| compound | space group | system | method | remark | result | observed |
|---|---|---|---|---|---|---|
| ScVGe4 | No. 22 | (110) surface plane, 6.5 Å slab | SevenNet-0 (machine-learned potential) | - | surface energy γ 0.80 J m-2 | - |
| ordered AlP0.75As0.25 | No. 8 | (010) surface plane, 9.8 Å slab | DFT-PBEsol | - | electron affinity χ 4.77 eV | - |
| TiTaNbC3 | No. 156 | (11-20) surface plane, 6.2 Å slab | DFT-PBE | - | calculated VBM–CBM gap 0.00 eV | - |
| ordered W0.5Mo0.5Te2 | No. 31 | - | DFT (LDA) | - | near-Fermi-level density of states (DOS, window half-width ≈ 0.4 eV) 0.323 states/eV per atom | - |
| ZrO2 | P42/nmc | - | HSE06@PBE | - | calculated smallest valence-to-conduction band gap at the same k-point 6.155 eV | ZrO2 (tetragonal, P42/nmc): smallest direct gap 5.87 eV (film, nanostructure, 5 nm layers in Al2O3 nanolaminate, Al2O3 absorption subtracted, optical transmission and reflection) |
| In8O11N | No. 1 | small pair separation | DFT-r2SCAN | doubtful: the cells may differ in a second way, such as a distortion that only some of them made, so their differences needn't come from the stated change | pairwise interaction energy ΔE_int (positive = repulsive) 0.103 eV | - |
| Al5P2As3 | I-4m2 | (100) surface, 5.9 Å film | DFT-PBEsol | - | surface energy γ 0.93 J m-2 | - |
| tetragonal rutile SnO2 | - | (110) surface plane, 13.5 Å slab | SCAN | - | electron affinity χ 6.71 eV | SnO2 (P42/mnm): electron affinity 4.8 eV |
| 2H-SiC | - | (10-10) surface plane, H-terminated 13.4 Å slab | DFT-r2SCAN | - | electron affinity χ 2.11 eV | - |
| VPtNi | No. 44 | (010) surface plane, 5.5 Å slab | PW91 | - | electron work function 4.24 eV | - |
| ordered Si0.25Ge0.75O2 | No. 143 | - | DFT-PBE | - | volume per atom 17.7 Å^3/atom | - |
| Cr2Tl | No. 139 | neutral Tl vacancy, 27 atoms/cell | DFT-PBEsol | - | near-Fermi-level density of states (DOS, window half-width ≈ 0.4 eV) 0.953 states/eV per atom | - |
| ordered AlAs0.25Sb0.75 | No. 121 | neutral antisite Sb on the Al sublattice, relative to the pure elements, supercell of 32 atoms | DFT-r2SCAN | - | formation enthalpy 2.14 eV | - |
| ordered Hf0.5Zr0.5Si | No. 11 | - | revPBE | doubtful: it includes the strain energy of another functional's geometry | ΔHf -0.86 eV per atom | - |
| Cu6Zn | No. 166 | (11-20) surface plane, 5.1 Å slab | WC | - | near-Fermi-level density of states (DOS, window half-width ≈ 0.2 eV) 0.351 states/eV per atom | - |
| Bi4Se4IBr3 | Pm | - | DFT-r2SCAN | - | average distance from I to its 2 nearest neighbors 3.230 Å; average distance from Br to its 2 nearest neighbors 3.055 Å | - |